DFT results

## LaAuPb (space group P63mc)
MACE-MPA-0 (machine-learned potential) results
remark: without LO-TO splitting
maximum zone-center phonon frequency (no LO-TO splitting): 120 1/cm

## C3S8 (space group No. 2), under an applied pressure of 3 GPa
r²SCAN+D3(BJ) results
remark: without LO-TO splitting
maximum zone-center phonon frequency (no LO-TO splitting): 1450 1/cm

## Rb2AgCoCl6 (space group P-3m1)
PET-OMat-S (machine-learned potential) results
remark: without LO-TO splitting
maximum zone-center phonon frequency (no LO-TO splitting): 311 1/cm

## Au2YMg (space group No. 123)
hybrid DFT (HSE06) results
remark: without LO-TO splitting
maximum zone-center phonon frequency (no LO-TO splitting): 219 1/cm

## NaC9H7O7 (space group No. 2), ε_[001] = -1.5%, uniaxial
r²SCAN+D3(BJ) results
remark: without LO-TO splitting
maximum zone-center phonon frequency (no LO-TO splitting): 3593 1/cm

## MoV4 (space group No. 166)
DFT (PBEsol) results
remark: without LO-TO splitting
maximum zone-center phonon frequency (no LO-TO splitting): 266 1/cm

## Ag3BrI2 (space group No. 44)
DFT (r2SCAN) results
remark: without LO-TO splitting
maximum zone-center phonon frequency (no LO-TO splitting): 127 1/cm

## C12H4I4O2S4 (space group No. 2), under an applied pressure of 1.5 GPa
r²SCAN+D3(BJ) results
remark: without LO-TO splitting
maximum zone-center phonon frequency (no LO-TO splitting): 3238 1/cm

## AlAuSr2 (space group No. 38)
hybrid DFT (HSE06) results
remark: without LO-TO splitting
maximum zone-center phonon frequency (no LO-TO splitting): 269 1/cm

## V5TiC4 (space group No. 83)
DFT (PBEsol) results
remark: without LO-TO splitting
maximum zone-center phonon frequency (no LO-TO splitting): 625 1/cm

## AuYO2 (space group No. 194), uniaxial ε_[11-20] = +3%, ε⊥ = 0
DFT (PBEsol) results
remark: without LO-TO splitting
maximum zone-center phonon frequency (no LO-TO splitting): 666 1/cm

## Hf5TaAlC3 (space group P3m1)
MACE-MPA-0 (machine-learned potential) results
remark: without LO-TO splitting
maximum zone-center phonon frequency (no LO-TO splitting): 562 1/cm

## C2Cl4N3P (space group No. 63), under an applied pressure of 4 GPa
PET-MAD-S 1.6+D3(BJ) (machine-learned potential) results
remark: without LO-TO splitting
maximum zone-center phonon frequency (no LO-TO splitting): 1551 1/cm

## ordered Cd0.6Mg0.4S0.2Se0.8 (space group No. 160)
MACE-MPA-0 (machine-learned potential) results
remark: without LO-TO splitting
maximum zone-center phonon frequency (no LO-TO splitting): 298 1/cm

## Ba4Ta2O9 (space group P63/m), +2.4% uniaxial strain along [1-100]
DFT (PBEsol) results
remark: without LO-TO splitting
maximum zone-center phonon frequency (no LO-TO splitting): 783 1/cm

## PbPtDy (space group No. 216)
MACE-MPA-0 (machine-learned potential) results
remark: not the ground state; without LO-TO splitting
maximum zone-center phonon frequency (no LO-TO splitting): 104 1/cm

## Au4Pd4Ge (space group I4/mmm)
MACE-MPA-0 (machine-learned potential) results
remark: without LO-TO splitting
maximum zone-center phonon frequency (no LO-TO splitting): 162 1/cm

## Sr2WO4 (space group I4/mmm)
DFT (PBEsol) results
remark: without LO-TO splitting
maximum zone-center phonon frequency (no LO-TO splitting): 733 1/cm

## SnInSb (space group No. 107)
PET-OMat-S (machine-learned potential) results
remark: without LO-TO splitting
maximum zone-center phonon frequency (no LO-TO splitting): 91 1/cm

## MnAu2SiSe4 (space group No. 121)
MACE-MPA-0 (machine-learned potential) results
remark: without LO-TO splitting
maximum zone-center phonon frequency (no LO-TO splitting): 332 1/cm

## Pt2NbGe2 (space group I4/mmm)
hybrid DFT (HSE06) results
remark: without LO-TO splitting
maximum zone-center phonon frequency (no LO-TO splitting): 344 1/cm

## CaLiH3 (space group No. 221)
PBEsol+D3(BJ) results
remark: without LO-TO splitting
maximum zone-center phonon frequency (no LO-TO splitting): 1329 1/cm

## HfCaN2 (space group No. 141)
PET-MAD-S 1.6 (machine-learned potential) results
remark: without LO-TO splitting
maximum zone-center phonon frequency (no LO-TO splitting): 561 1/cm

## Ga6P3AsSb2 (space group No. 156)
DFT (PBEsol) results
remark: without LO-TO splitting
maximum zone-center phonon frequency (no LO-TO splitting): 358 1/cm